First-principles data

At the r2SCAN on r2SCAN+rVV10 geometries level, reacted ClF3 (split into Cl (on As), F (on As) and 2 × F (on Ga)) on bare GaAs(110) (coverage 0.74 per nm²) (remark: other products may be lower) shows a shift of the vacuum level by the adsorbate (relative to the adsorbate-free surface) of 0.60 eV.
At the r2SCAN on r2SCAN+rVV10 geometries level, reacted SiH2Cl2 (split into ClH2Si (on As) and Cl (on Ga)) on bare In$_{0.5}$Ga$_{0.5}$As(110) surface (coverage 0.69 per nm²) (remark: the alloy is an ordered stand-in; other products may be lower) shows a shift of the vacuum level by the adsorbate (relative to the adsorbate-free surface) of 0.14 eV.
According to r2SCAN on r2SCAN+rVV10 geometries, intact adsorbed EtCOOH on unpassivated germanium (100) in the p(2×2) tilted-dimer structure (coverage 0.78 per nm²) has a shift of the vacuum level by the adsorbate (relative to the adsorbate-free surface) of -0.74 eV.
At the r2SCAN on r2SCAN+rVV10 geometries level, intact adsorbed BF3 on hydroxylated monoclinic HfO2(001), with 7.6 bridging OH per nm² (coverage 0.95 per nm²) shows a shift of the vacuum level by the adsorbate (relative to the adsorbate-free surface) of 0.60 eV.
According to r2SCAN on r2SCAN+rVV10 geometries, reacted SiMe3Cl (split into C3H9Si (on O) and Cl (on Al)) on hydroxylated (1-102) surface of α-Al$_2$O$_3$ with OH coverages of 4.1 nm⁻² (terminal) and 4.1 nm⁻² (bridging) (coverage 0.82 per nm²) (remark: other products may be lower) has a shift of the vacuum level by the adsorbate (relative to the adsorbate-free surface) of -0.19 eV.
At the r2SCAN on r2SCAN+rVV10 geometries level, intact adsorbed GaEt3 on β-Si$_3$N$_4$(0001) termination carrying 6.0 OH + 6.0 NH per nm² (coverage 0.67 per nm²) (remark: the surface is metastable, as it has a lower form) shows a shift of the vacuum level by the adsorbate (relative to the adsorbate-free surface) of 0.00 eV.
At the r2SCAN on r2SCAN+rVV10 geometries level, reacted SiMe3Cl (split into C3H9FSi (with F from the slab, with no bond to the surface) and Cl (on Ga)) on GaN(10-10), with one F on each top Ga and one H on each top N (coverage 1.01 per nm²) (remark: other products may be lower) shows a shift of the vacuum level by the adsorbate (relative to the adsorbate-free surface) of -0.83 eV.
According to r2SCAN on r2SCAN+rVV10 geometries, intact adsorbed PEt3 on α-cristobalite SiO$_2$(101) surface with 4.9 single silanol groups per nm² (coverage 0.61 per nm²) has a shift of the vacuum level by the adsorbate (relative to the adsorbate-free surface) of -0.50 eV.
According to r2SCAN on r2SCAN+rVV10 geometries, intact adsorbed Ta(NMe2)5 on clean (-111)-oriented monoclinic ZrO$_2$ surface (coverage 0.75 per nm²) (remark: partly dissociated, with a bond stretched by over 18%) has a shift of the vacuum level by the adsorbate (relative to the adsorbate-free surface) of -0.88 eV.
At the r2SCAN on r2SCAN+rVV10 geometries level, reacted SiH3(NMe2) (split into C2H8FNSi (with F from the slab, with no bond to the surface) and H (on Si)) on Si(100)-(2×1), with one F on each dimer atom (coverage 0.85 per nm²) (remark: other products may be lower) shows a shift of the vacuum level by the adsorbate (relative to the adsorbate-free surface) of -0.81 eV.
According to r2SCAN on r2SCAN+rVV10 geometries, reacted N2O (split into N2 (with no bond to the surface) and O (on P)) on bare InP(110) surface (coverage 0.68 per nm²) (remark: other products may be lower) has a shift of the vacuum level by the adsorbate (relative to the adsorbate-free surface) of 0.13 eV.
At the r2SCAN on r2SCAN+rVV10 geometries level, the adsorbed product of the step O-H* + ZrCp(NMe2)3 → O-Zr(C5H5)(NMe2)2* + HNMe2 on OH-covered β-Ga$_2$O$_3$(010) (terminal hydroxyl density 5.8 nm⁻², bridging hydroxyl density 5.8 nm⁻²) (coverage 0.73 per nm²) (remark: the product may have lower forms) shows a shift of the vacuum level by the adsorbate (relative to the adsorbate-free surface) of -0.45 eV.
According to r2SCAN on r2SCAN+rVV10 geometries, reacted HF (split into F (on In) and H (on O)) on In$_2$O$_3$(111) (bixbyite, clean surface) (coverage 0.56 per nm²) (remark: other products may be lower) has a shift of the vacuum level by the adsorbate (relative to the adsorbate-free surface) of -0.13 eV.
According to r2SCAN on r2SCAN+rVV10 geometries, reacted NH3 (turned into NH4 (with H from the slab, with no bond to the surface)) on OH/H$_2$O-terminated AlN(0001) (3:1, one adsorbate on each top Al atom) (coverage 1.00 per nm²) (remark: the slab has an unscreened polarization field; the surface is metastable, as it has a lower form; other products may be lower) has a shift of the vacuum level by the adsorbate (relative to the adsorbate-free surface) of -0.82 eV.
According to r2SCAN on r2SCAN+rVV10 geometries, reacted NF3 (split into NO (with O from the slab, on La and O) and 3 × F (on La)) on bare (0001)-oriented slab of hexagonal La$_2$O$_3$ (coverage 0.83 per nm²) (remark: other products may be lower) has a shift of the vacuum level by the adsorbate (relative to the adsorbate-free surface) of 0.49 eV.
At the r2SCAN on r2SCAN+rVV10 geometries level, the adsorbed product of the step OH* + tBuOH → OtBu* + H2O on OH-terminated anatase TiO$_2$(001) (4.7 terminal OH nm⁻²) (coverage 0.78 per nm²) (remark: the real surface's full reconstruction is left out; the product may have lower forms) shows a shift of the vacuum level by the adsorbate (relative to the adsorbate-free surface) of -0.35 eV.
At the r2SCAN on r2SCAN+rVV10 geometries level, reacted SiH4 (split into SiH3 (on C) and H (on C)) on bare diamond(100), with symmetric dimers (2×1) (coverage 0.99 per nm²) (remark: other products may be lower) shows a shift of the vacuum level by the adsorbate (relative to the adsorbate-free surface) of -0.36 eV.
At the r2SCAN on r2SCAN+rVV10 geometries level, intact adsorbed H2O on hydroxyl-terminated wurtzite ZnO(0001) with bridging OH at a surface density of 5.6 nm⁻² (coverage 0.92 per nm²) (remark: the slab has an unscreened polarization field; a bond of the surface opens) shows a shift of the vacuum level by the adsorbate (relative to the adsorbate-free surface) of 0.98 eV.